First-principles data

zinc-blende SnC (F-43m)
functional: PBE
average volume per atom: 16.5 Å³ per atom

Ag2ClBr (R-3m), neutral Br vacancy, under -1.5% of biaxial strain in the (0001) plane ({111} on the underlying cubic axes), 28-atom cell, from the pure elements
functional: PET-OMAD-S (machine-learned potential)
ΔE_f: 2.31 eV